DFT results

Calculations on interstitial N in bixbyite In2O3 (space group Ia-3) (charge +1, spin 1, about C1 symmetry, nucleus: In with 5 O at 2.07 to 2.22 Å and 1 N at 2.42 Å, 2.42 Å from the atom with the most spin) with HSE06 (remark: the isotropic part lacks core polarization) yield a ¹¹⁵In isotropic hyperfine constant of 17.4 MHz and a ¹¹⁵In anisotropic HF coupling A_aniso (A∥ = A_iso + 2A_aniso) of 7.87 MHz.
Calculations on a lithium substitutional on zinc (Li_Zn) in monoclinic GaInO4Zn (space group P2/m) (Ga and Zn ordered in rows, charge 0, spin 1/2, about C1 symmetry, nucleus: In with 6 O at 2.14 to 2.26 Å, 3.11 Å from the atom with the most spin) with r²SCAN on HSE06 geometries (remark: the isotropic part lacks core polarization) yield a ¹¹⁵In isotropic hyperfine constant of -15.2 MHz and a ¹¹⁵In anisotropic HF coupling A_aniso (A∥ = A_iso + 2A_aniso) of -0.43 MHz.